Calculated properties

crystal, system, functional, remark, result
"Mo(CO)6 adsorbed on a free monolayer of MoS2, with one top S in 16 missing", "coverage 0.72 per nm², intact", r2SCAN+rVV10, "at best metastable, as a reacted form is lower in r2SCAN+rVV10", E_def(surface) 0.00 eV; E_def(adsorbate) 0.01 eV; interaction energy of adsorbate and substrate frozen in their adsorbed geometries -0.47 eV; non-local dispersion part of the adsorption energy -0.38 eV
SiH2I2 adsorbed on bare rutile TiO2(110), "coverage 0.87 per nm², intact", r2SCAN+rVV10, "at best metastable, as a reacted form is lower in r2SCAN+rVV10", E_def(surface) 0.08 eV; E_def(adsorbate) 0.03 eV; interaction energy of adsorbate and substrate frozen in their adsorbed geometries -1.01 eV; non-local dispersion part of the adsorption energy -0.48 eV; zero-point vibrational energy difference upon adsorption 0.01 eV; harmonic wavenumber of the highest-frequency adsorbate mode 2303 cm-1
SiH3(NMe2) adsorbed on β-Si3N4(0001) with 6.0 Si-H and 6.0 NH per nm², "molecular adsorption, coverage 0.67 nm⁻²", r2SCAN+rVV10, -, E_def(surface) 0.01 eV; E_def(adsorbate) 0.01 eV; interaction energy of adsorbate and substrate frozen in their adsorbed geometries -0.50 eV; non-local dispersion part of the adsorption energy -0.28 eV
"acetic acid adsorbed on fluorinated MgO(111), with 13.1 bridging F per nm²", "molecular adsorption, coverage 1.09 nm⁻²", r2SCAN+rVV10, -, E_def(surface) 0.01 eV; E_def(adsorbate) 0.00 eV; interaction energy of adsorbate and substrate frozen in their adsorbed geometries -0.31 eV; non-local dispersion part of the adsorption energy -0.19 eV
"TiF4/c-TaN(100), clean surface, distorted", "molecular adsorption, coverage 0.65 nm⁻²", r2SCAN+rVV10, "the thin slab distorts; the surface is metastable, as it has a lower form", E_def(surface) 0.49 eV; E_def(adsorbate) 4.50 eV; interaction energy of adsorbate and substrate frozen in their adsorbed geometries -9.05 eV; non-local dispersion part of the adsorption energy -0.49 eV; zero-point vibrational energy difference upon adsorption 0.01 eV; harmonic wavenumber of the highest-frequency adsorbate mode 487 cm-1
"pyridine adsorbed on Si(100)-(2×1), with one Br on each dimer atom", "coverage 0.85 per nm², intact", r2SCAN+rVV10, -, E_def(surface) 0.00 eV; E_def(adsorbate) 0.00 eV; interaction energy of adsorbate and substrate frozen in their adsorbed geometries -0.35 eV; non-local dispersion part of the adsorption energy -0.22 eV
B2H6 on the bare aluminum (111) surface, "molecular adsorption, coverage 0.91 nm⁻²", r2SCAN+rVV10, -, E_def(surface) 0.00 eV; E_def(adsorbate) 0.00 eV; interaction energy of adsorbate and substrate frozen in their adsorbed geometries -0.21 eV; non-local dispersion part of the adsorption energy -0.14 eV
AsH3 adsorbed on bare Pd(111), "coverage 0.95 per nm², intact", r2SCAN+rVV10, "at best metastable, as a reacted form is lower in r2SCAN+rVV10", E_def(surface) 0.03 eV; E_def(adsorbate) 0.04 eV; interaction energy of adsorbate and substrate frozen in their adsorbed geometries -1.53 eV; non-local dispersion part of the adsorption energy -0.29 eV; zero-point vibrational energy difference upon adsorption 0.04 eV; harmonic wavenumber of the highest-frequency adsorbate mode 2139 cm-1
SiHCl3 on the clean wurtzite ZnO(10-10) surface, "molecular adsorption, coverage 0.75 nm⁻²", r2SCAN+rVV10, "at best metastable, as a reacted form is lower in r2SCAN+rVV10", E_def(surface) 1.41 eV; E_def(adsorbate) 3.08 eV; interaction energy of adsorbate and substrate frozen in their adsorbed geometries -6.50 eV; non-local dispersion part of the adsorption energy -0.39 eV; zero-point vibrational energy difference upon adsorption 0.02 eV; harmonic wavenumber of the highest-frequency adsorbate mode 1570 cm-1
"CoCp2 adsorbed on Ge(100)-(2×1), with one OH and one H on each dimer, and every OH on the same side of the row", "molecular adsorption, coverage 0.78 nm⁻²", r2SCAN+rVV10, "the gap nearly closes, so it's sensitive to the cell and method", E_def(surface) 0.05 eV; E_def(adsorbate) 0.02 eV; interaction energy of adsorbate and substrate frozen in their adsorbed geometries -0.73 eV; non-local dispersion part of the adsorption energy -0.40 eV
"SiH2I2 adsorbed on fluorinated bixbyite In2O3(111), with 3.4 bridging F per nm²", "coverage 0.56 per nm², intact", r2SCAN+rVV10, "partly dissociated, with a bond stretched by over 18%; at best metastable, as a reacted form is lower in r2SCAN+rVV10; a bond of the surface opens", E_def(surface) 2.29 eV; E_def(adsorbate) 2.25 eV; interaction energy of adsorbate and substrate frozen in their adsorbed geometries -6.45 eV; non-local dispersion part of the adsorption energy -0.51 eV; zero-point vibrational energy difference upon adsorption 0.04 eV; harmonic wavenumber of the highest-frequency adsorbate mode 2315 cm-1
GeCl4 adsorbed on bare monoclinic ZrO2(-111), "coverage 0.75 per nm², intact", r2SCAN+rVV10, "at best metastable, as a reacted form is lower in r2SCAN+rVV10", E_def(surface) 1.87 eV; E_def(adsorbate) 2.99 eV; interaction energy of adsorbate and substrate frozen in their adsorbed geometries -6.63 eV; non-local dispersion part of the adsorption energy -0.55 eV; zero-point vibrational energy difference upon adsorption 0.03 eV; harmonic wavenumber of the highest-frequency adsorbate mode 434 cm-1